* W at the symmetric (112̄2)[11̄00] tilt GB in Ru (hcp), areal solute density 1.06 atoms/nm²: DFT-PBEsol (remark: the same calculation in r2SCAN missed its lab check) minimum segregation energy over all sites, relative to the most stable bulk Ru site (negative if bound) -0.18 eV
* gas-phase dissociation Si(nBu)F3 → SiF3 + nBu: ωB97M-V//ωB97X-D3(BJ) (remark: not checked against measurements) dissociation energy at 0 K 4.29 eV
* monoclinic HfO2 in P21/c, vacancy of Hf next to a vacancy of O, charge -1, spin 1/2, on the O site with 3 Hf at a mean 2.08 Å, about C1 symmetry, nucleus: O with 3 Hf at 2.04 to 2.11 Å, 2.55 Å from the atom with the most spin: hybrid DFT (HSE06) (remark: this charge is never the stable one) smallest-magnitude principal value of the ¹⁷O hyperfine tensor 0.12 MHz, ¹⁷O principal hyperfine coupling constant (middle by magnitude) 0.45 MHz, principal component of A(¹⁷O) with the largest absolute value -9.49 MHz, core-polarisation term of the isotropic ¹⁷O HFCC 2.41 MHz
* CH₃CH₂C(O)CCHC* + O* → CH₃CHC(O)CCHC* + OH* step on the (110) surface of Mo: RPBE//rev-vdW-DF2 (remark: not checked against measurements) ΔE_rxn (species adsorbed separately) 1.09 eV
* Cu in Fm3̄m, No. 225, surface step with line direction [11̄2] on the (110) plane, unreconstructed, monatomic step, from vicinal (11 9 1̄), terrace width 10.3 Å: LDA on rescaled PBEsol geometries (remark: the same calculation in r2SCAN+rVV10 missed its lab check) energy to form one repeat length of step edge 183 meV, E_step per unit length 42.4 meV/Å
* amorphous InGaZnO4 of low density (5.53 g/cm³), O atom (bonded to 2 In and 1 Zn; 3.15 Å from the defect) at an O vacancy (charge +2; the missing O was bonded to 3 In and 1 Ga; nearest metals In at 1.7 Å, Ga at 2.5 Å, In at 2.5 Å, In at 2.6 Å and Zn at 3.0 Å): DFT (r2SCAN) (remark: not checked against measurements; a learned potential made the glass; includes a lasting rearrangement of the glass; without the cell's charged background, about 0.2 eV higher per unit of positive charge; with the core hole its sign may differ) initial-state O 1s core-level binding energy shift relative to the O average in the defect-free film -0.12 eV, O 1s binding energy shift in the initial-state approximation, relative to the same atom without the defect 0.14 eV
* β-Si₃N₄ in P6₃/m, No. 176, platinum on the silicon site, charge -3, spin 1/2, about C1 symmetry, nucleus: N with 2 Si at 1.66 to 1.67 Å and 1 Pt at 2.16 Å, 2.16 Å from the atom with the most spin: r2SCAN on HSE06 geometries ¹⁴N nuclear quadrupole coupling constant -2.53 MHz, Voronoi atomic spin population ρ 0.192 electrons
* AlMe2Cl adsorbed on fluorinated bixbyite Y2O3(111), with 3.1 bridging F per nm², molecular adsorbate, areal density 0.52 nm⁻²: ωB97M-V//r2SCAN+rVV10 (remark: not checked against measurements) adsorption energy relative to ½ [AlMe2Cl]2 -2.38 eV
* low-cristobalite SiO₂(101) carrying 4.9 single silanol (≡Si–OH) sites per nm², etch step (*O)2SiCl2 + HF(g) → (*O)SiCl2F + *OH (HF breaking the Si-O back bond; once the site has reacted with 1 HCl), 1.63 nm² slab model: rev-vdW-DF2//r2SCAN+rVV10 (remark: not checked against measurements) reactant adsorption energy (negative if bound) -0.59 eV, relative energy of the product (separated reactants = 0) 0.02 eV, reaction energy from separated reactants to product at the most favorable site found -0.48 eV
* bixbyite In2O3 in Ia-3, interstitial C, in the lowest form on its migration path: DFT (r2SCAN) (remark: a rival form or path lies close; not checked against measurements) lowest principal value of the defect elastic dipole, q = +4, Fermi energy at the valence-band maximum (expansion positive) 19.1 eV, intermediate principal value of the elastic dipole tensor (positive = expansive) for charge state +4, Fermi level at the VBM 24.7 eV, largest principal value of the elastic dipole tensor in charge state +4 with the Fermi level at the VBM (positive for lattice expansion) 26.3 eV
* GaAs:Te (F-43m, N_Te = 8.1×10²⁰ cm⁻³, 3.7% of As sites), periodic dopants in the neutral charge state, lattice vectors of the r2SCAN-relaxed undoped host, spin-orbit effects omitted: TASK on r2SCAN geometries (remark: the same calculation in HSE06 missed its lab check; the sampled k-points may miss some valleys) absorption-edge blueshift for the pristine host with as many added electrons and a uniform compensating background 0.741 eV, m*_opt (undoped host + jellium, same electron concentration) 0.213 mₑ, Drude plasma frequency of the pristine host with the same electron concentration and a uniform compensating background 2.29 eV
* pristine tungsten (110) substrate, O atom (bonded to H and C, and to W of the surface; donating an H bond to O) of intact adsorbed acetylacetone (enol), adsorbate coverage of 0.88 per nm²: RPBE ΔSCF on r2SCAN+rVV10 geometries (remark: not checked against measurements) core-level O 1s binding-energy shift (relative to O bonded to H and C in gaseous Hacac, after adding the adsorbate-free surface's work function) -1.08 eV
* reaction Ir(EtCp)(cod)* → Ir(cyclo[C(CHCH3)CHCHCHCH])(cod)* + H* on Ir(111) precovered with 7.4 O per nm², 1.61 nm² cell, cod: 1,5-cyclooctadiene: RPBE//rev-vdW-DF2 apparent activation barrier, referenced to the gas-phase reactant 1.67 eV
* amorphous In-Ga-Zn-O (In:Ga:Zn = 1:3:2), Ga atom (neighbours O at 1.83, 1.86, 1.87 and 1.89 Å; nearest metal Ga at 3.09 Å; 2.32 Å from the defect) at interstitial H (charge +1; as a hydroxyl; nearest metals Ga at 2.3 Å, Zn at 2.4 Å, Ga at 3.3 Å, Zn at 3.3 Å and Zn at 3.4 Å): r2SCAN ΔSCF (remark: not checked against measurements; a learned potential made the glass; without the cell's charged background, about 0.2 eV higher per unit of positive charge) Ga 2p core-level binding energy shift relative to the Ga average in the defect-free film 0.71 eV
* vacant O site near the boundary between non-crystalline HfO₂ and non-crystalline Al₂O₃, site in the amorphous Al₂O₃ film, 0.5 Å off interface 2, bonds to 2 aluminum and 1 hafnium: DFT (r2SCAN) (remark: one site in one model; a nearby site is lower; a lower state of another sort isn't counted; not converged with the cell's size; a lower structure may be missing; the same calculation in HSE06 missed its lab check) (+2/0) charge transition level above the VBM of amorphous HfO₂ 2.18 eV
* splitting of the silicon model compound SiH₂(OH)-Si(SiH₃)₃ at the Si-Si bond by the HF₂⁻ anion in water, 3 extra explicit H2O, [etchant] = 1 M, associative pathway: r2SCAN-D4/SMD//B3LYP-D4 (remark: this method missed its lab check; the change with temperature is unreliable) log10 of the Eyring rate constant per bond (s⁻¹) at 80 °C and 1 M etchant 5.0
* elementary step SiIOCH(CH₂N(CH₃)₂)(CH₃)* → SiOCH(CH₂N(CH₃)₂)(CH₃)* + I* on the nickel-terminated (100) surface of δ-Ni₂Si (lattice parameters b < a < c): harmonic transition-state theory on optB88-vdW//rev-vdW-DF2 (remark: the same calculation in rev-vdW-DF2 missed its lab check on barriers; the saddle is mainly another motion than the bond's breaking) lg(k_fwd/s⁻¹) at 200 °C 10.9, lg(k_fwd/s⁻¹) at 300 °C 11.2, lg(k_fwd/s⁻¹) at 400 °C 11.4, log10 of the backward rate constant in site⁻¹ s⁻¹ at 300 °C and unit coverages 7.9
* gaseous GeCl3(dmae), name: trichloro(2-dimethylaminoethoxy)germane: binary-encounter-Bethe (BEB) theory on Hartree-Fock orbitals with an ωB97M-V threshold (remark: not checked against measurements) Maxwellian EII rate coefficient at kT_e = 2 eV 3.5e-16 m³/s, Maxwellian EII rate coefficient at kT_e = 3 eV 3.5e-15 m³/s, Maxwellian EII rate coefficient at kT_e = 5 eV 2.7e-14 m³/s, Maxwellian EII rate coefficient at kT_e = 10 eV 1.5e-13 m³/s
* the aqueous cleavage of the Si-N bond of Si(NH2)3-NH2 (a cluster model of silicon nitride) by water (helped by H3PO4), 3 further explicit waters, etchant at 1 mol/L, associative path: ωB97M-V/C-PCM//B3LYP-D4 (remark: this method missed its lab check; the change with temperature is unreliable; ωB97M-V's Si-N barriers are far below those from measured etch rates) log10 of the Eyring rate constant per bond (s⁻¹) at 80 °C and 1 M etchant 4.9, log10 of the Eyring rate constant per bond (s⁻¹) at 160 °C and 1 M etchant 4.9
* gas-phase dissociation SiMe3(OAc)⁻ → SiMe2(OAc) + CH3⁻: ωB97M-V//ωB97X-D3(BJ) (remark: not checked against measurements; the ion is at best metastable) ΔE_diss(0 K) 2.97 eV
* gas-phase dissociative ionization e⁻ + HfF4(OMe2) → HfF4⁺ + Me2O + 2 e⁻: B2GP-PLYP-D3(BJ)//ωB97X-D3(BJ) (remark: not checked against measurements) 0 K thermochemical threshold energy 15.23 eV
* H-terminated Si(001)-(2×1) under +3.0% biaxial strain, reaction BH3(g) + H* → BH2* + H2(g) (exchange with a surface group; the two bonds swap partners) at a surface Si atom, lateral cell area of 2.51 nm²: RPBE//r2SCAN+rVV10 (remark: not checked against measurements; a higher saddle may lie on the way; the saddle covers only a later part of the step) activation energy with respect to the adsorbed reactant 0.64 eV, saddle-point energy relative to the separated reactants 0.14 eV, reverse barrier from the adsorbed products 0.03 eV, effective energy barrier including the desorption step (largest climb from any state to any later state) 0.64 eV
* wz-AlN, (0001) epitaxial film, biaxial strain of +2%, spatially uniform P reversal passing through hexagonal BN-like layers: DFT-PBEsol (remark: not checked against measurements) polarisation switching barrier 250.1 meV per formula unit
* Al3Sc in Pm-3m, randomly placed Sc atoms on Al sites, 2.9 per 100 lattice sites, or 4% of the Al sites: DFT-PBEsol d_min(Sc–Sc) 2.92 Å, closest Sc···Al contact 2.81 Å, d_min(Al–Al) 2.83 Å